Formula, Space group, Case, Method, Remark, Result
layered hexagonal (held flat) GaN with Mg on 16.7% of the cation sites and Si on 16.7% of the cation sites, -, "clamped to the wurtzite phase's (0001) plane at 0% biaxial strain, one quasi-random Ga32Mg8Si8N48 cell", r2SCAN+rVV10, not checked against measurements, unit-cell parameter a 3.165 Å; c-axis lattice constant 4.919 Å
Zn2SnO4, P4122, Y on Sn's site, DFT (r2SCAN), -, Bader charge on Y for defect charge state q = +1 2.19 e; Bader charge on Y for defect charge state q = -1 2.20 e
gaseous GaCl(PH3), -, name: chloro(phosphine)gallium, binary-encounter-Bethe (BEB) theory on Hartree-Fock orbitals with an ωB97M-V threshold, this method missed its lab check, peak value of the total electron ionisation cross-section Q_ion 11.4 Å²
Mg1 O1, -, "pair made of a substitutional F impurity at the O site and a substitutional F impurity at the O site, charge +1, spin 1/2, about D2h symmetry", PBEsol on HSE06 geometries, this charge is never the stable one, total spin population on the F atoms 0.15 electrons; total spin population on the Mg atoms 0.54 electrons; total spin population on the O atoms 0.32 electrons
4H-SiC, -, "pair made of a substitutional B impurity at the C site and a substitutional Be impurity at the Si site, 4H polytype, charge 0, spin 1/2, on the hexagonal site of Si and the quasi-cubic site of C, about Cs symmetry, nucleus: C with 4 Si at 1.89 to 1.90 Å, 2.95 Å from the atom with the most spin, mean of 2 alike", PBEsol on HSE06 geometries, this charge is never the stable one; probably depends on the cell's size, "isotropic ¹³C hyperfine coupling constant 2.91 MHz; dipolar part of the ¹³C hyperfine interaction, (A∥ − A_iso)/2 2.90 MHz; N↑ − N↓ in the atom's Voronoi cell 0.026 electrons"
B-Nb2O5, C2/c, interstitial N, DFT (r2SCAN), the guest may have taken a host atom's site; this charge state isn't settled, "nearest-neighbour N–O distance, charge state +5 1.25 Å"
C on Si's site near the interface of nitrided SiO2 on the polar faces of 4H-SiC, -, "0.7 Å into the 4H-SiC from interface 1, the Si face, (0001), of 4H-SiC against nitrided SiO2, at a site bonded to 3 C + 1 N", HISS, one site in one model; the same calculation in HSE06 missed its lab check, "spacing of the (q/q−1) and (q+1/q) charge transition levels, U_eff = ε(q/q−1) − ε(q+1/q), at q = +1 1.24 eV; spacing of the (q/q−1) and (q+1/q) charge transition levels, U_eff = ε(q/q−1) − ε(q+1/q), at q = 0 2.72 eV; spacing of the (q/q−1) and (q+1/q) charge transition levels, U_eff = ε(q/q−1) − ε(q+1/q), at q = -1 0.11 eV"
tungsten adatom on molybdenum (211), -, -, RPBE, "the same calculation in r2SCAN+rVV10 missed its lab check on barriers; the adatom is metastable, as it's lower once it enters or rearranges the surface", "surface migration energy by the hopping mechanism, easiest direction 0.638 eV; activation energy for surface diffusion by hopping, second-lowest-barrier direction 2.451 eV; activation energy for adatom exchange with a surface atom 1.115 eV"
ferroelectric HfO2 (space group Pca2_1) with lanthanum on 12.5% of the cation sites filling contiguous a-normal cation layers in succession and compensated by vacancies on 3.12% of the oxygen sites, -, "stress-free, Hf28La4O62 cell", DFT (r2SCAN), not checked against measurements, ⟨ε∞⟩ 4.64
La-doped polar orthorhombic ZrO2 (Pca2₁) with La on 6.25% of cation sites and charge-compensating vacancies on 1.56% of O sites, -, "(001) film at +2% biaxial strain, one quasi-random Zr30La2O63 cell, uniform polarization reversal with oxygen crossing the cation planes, through Pbcm", DFT-PBEsol, the same calculation in r2SCAN+rVV10 missed its lab check; real films switch at far lower fields, "Ec,int from the path's maximum slope, forward direction 14.1 MV/cm; intrinsic switching field from the maximum slope of the energy path, backward 14.0 MV/cm"
GaN(10-10) surface with each top-layer Ga capped by one NH2 and each top-layer N by one H, -, "band of the Ga-N stretch of NH2 bonded to Ga (mixed with the antisymmetric Ga-N stretch of NH bonded to three Ga; 6 modes per cell), 1.0 nm² cell", r2SCAN+rVV10, -, average length of the bonds undergoing the stretching vibration 1.891 Å; Cartesian interatomic force constant along the bond 13.5 eV/Å²; contribution of the assigned motion to the band 79 %
monoclinic HfO2, P21/c, "Ca on Hf's site next to Sn on Hf's site, charge -1, spin 1/2, about C1 symmetry, nucleus: Hf with 7 O at 2.04 to 2.21 Å, 3.14 Å from the atom with the most spin", hybrid DFT (HSE06), this charge is never the stable one; the isotropic part lacks core polarization, isotropic hyperfine coupling constant of ¹⁷⁷Hf -8.78 MHz; ¹⁷⁷Hf anisotropic hyperfine parameter b (A∥ = a + 2b) -0.43 MHz
In1 P1, -, "pair made of a substitutional Mg impurity at the In site and a substitutional O impurity at the P site, charge 0, C3v symmetry", DFT (r2SCAN), -, "Mg–O bond length at the defect (64-site supercell, single k-point) 2.107 Å; total magnetic moment (spin contribution) 0 Bohr magnetons"
Na on Pd's site in amorphous Pd80Si20, -, mean over sites, RPBE on r2SCAN geometries, not checked against measurements; a learned potential made the glass; only 1 site gave a value; sites were chosen for an easy hop of the host's atom, "defect-pair binding energy with a neighbouring V_Pd (positive: attractive, negative: repulsive) 0.56 eV"
amorphous In2O3, -, "reaction In-O + HCl → In-Cl + H-O of one molecule with one In-O bond, at one 2.02 Å bond picked for a low product, with the attacked In bonded to 5 O, and the leaving O to 3 In at angles of 91° and 119° to the bond", PBE0-D3(BJ) on r2SCAN+rVV10 geometries, the same calculation in r2SCAN+rVV10 missed its lab check on reaction energies; a learned potential made the glass; other bonds change too; the search is unsure in glasses with a metal; the molecule falls apart with no barrier; the attacked bond doesn't fully break, reaction energy relative to the gas-phase molecule and the pristine glass (negative = exothermic) -0.81 eV
"SiF4 adsorption on Si0.5Ge0.5(100), each dimer OH-terminated at Si and H-terminated at Ge, in an alternating (zigzag) arrangement along the row", -, "coverage 0.82 per nm², intact", RPBE-D3//r2SCAN+rVV10, not checked against measurements; one random arrangement of the alloy, ΔE_ads (negative means binding) -0.26 eV
amorphous Ta3N5, -, "one Ar atom, at one cell's bottleneck, in a ring of 5 Ta and 5 N atoms, centred 0.77 Å from the nearest atom of the undisturbed glass, closest contact Ar to N 2.65 Å, at the transition state", r2SCAN+rVV10, a learned potential made the glass; bonds of the glass change; a lower path may be missing, highest harmonic frequency of the guest (host atoms fixed) 270 cm-1; 2nd highest harmonic vibrational wavenumber of the guest in the rigid glass 250 cm-1
beta-Ga2O3, C2/m, "Sr on Ga's site, charge +2, spin 3/2, on the Ga site with 6 O at a mean 2.00 Å, about Cs symmetry, nucleus: Ga with 4 O at 1.83 to 1.92 Å, 4.67 Å from the atom with the most spin, mean of 2 alike", r2SCAN on HSE06 geometries, "a lower, rearranged state exists; a state with opposed spins is lower; the ground state is unsure; the sign means little, as η is near 1", ⁶⁹Ga quadrupolar coupling constant CQ 24.4 MHz
adatom-reconstructed clean Ge(111)-2×2, -, "reaction SiH3Cl(g) → SiH3* + Cl* (dissociative adsorption; SiH3 goes to the Ge rest atom and Cl to the Ge adatom) at an adatom and the nearest rest atom (bare Ge and bare Ge), 1.66 nm² cell", rev-vdW-DF2//r2SCAN+rVV10, not checked against measurements, adsorption energy before reaction (negative if bound) -0.32 eV; energy of the product relative to the separated reactants -0.76 eV
Al1 N1, -, "pair made of a substitutional Hf impurity at the Al site and a substitutional Zr impurity at the Al site, charge -1, spin 1/2, about Cs symmetry, nucleus: Al with 4 N at 1.85 to 1.90 Å, 4.12 Å from the atom with the most spin, mean of 2 alike", DD-PBE0 on HSE06 geometries, -, e²qQ/h of ²⁷Al -1.90 MHz; N↑ − N↓ in the atom's Voronoi cell 0.031 electrons
"SiH2(OH)-GeH3 + HF2⁻ + NH4⁺ reaction (aqueous, Si-Ge cleavage, SiGe cluster model)", -, "3 further explicit waters, etchant at 1 mol/L, its parts already together, associative path", LC-ωPBE-D3(BJ)/SMD//B3LYP-D4, this method missed its lab check, "G_rel of the reactant complex (RC) at 25 °C, with the infinitely separated reactants set to zero 20.3 kJ mol⁻¹; free energy of TS1 with respect to the isolated reactants at 25 °C (Si–F formation with 2 H transfers) 52.6 kJ mol⁻¹; relative Gibbs energy of intermediate 1 (adduct, 25 °C, separated reactants = 0) 40.0 kJ mol⁻¹; ΔG‡(TS2) with respect to the separated reactants for Si–Ge bond scission at 25 °C 70.0 kJ mol⁻¹; Gibbs free energy of the second intermediate (bond cleaved, new group on the central atom) relative to the separated reactants at 25 °C 60.1 kJ mol⁻¹; Gibbs free energy change at 25 °C from the separated reactants to the third transition state (3 H transfers) 57.3 kJ mol⁻¹"
reaction H2* → 2 H* on Ru(10-15) precovered with 1.2 cymene per nm², -, "1.69 nm² cell, cymene: p-cymene", optB88-vdW//rev-vdW-DF2, the same calculation in rev-vdW-DF2 missed its lab check on clean surfaces' barriers; the clean surface's value is doubtful; the clean surface's cell may differ in width, "transition-state destabilization relative to the clean surface, both energies referenced to the gas (positive = less stable) -0.22 eV"
N vacancy with added OH near the interface of Al2O3 on GaN(0001), -, "1.5 Å into the GaN from interface 1, the Ga face, (0001), of GaN against Al2O3", TASK, one site in one model; the passivant doesn't stay bonded at the defect; the same calculation in HSE06 missed its lab check, "ε(+2/0) − E_VBM, GaN 1.67 eV"
β-Si3N4(10-10) with 4.5 NH2 and 4.5 NH per nm², -, "Cl atom (bonded to Si; one of 4 alike) of intact adsorbed SiCl4, coverage 0.76 per nm²", PBEsol ΔSCF on r2SCAN+rVV10 geometries, not checked against measurements, ΔBE(Cl 2p3/2) vs. Cl bonded to Si in SiCl4(g) -4.21 eV